Within HISS, Re on Hf's site in monoclinic HfO2 (space group P21/c) (net spin 0 μB at charge +3 and 1 μB at charge +2) (remark: such values missed their lab check) is found to have a PL band width W(0 K) for electron capture by the +3 state of 0.55 eV.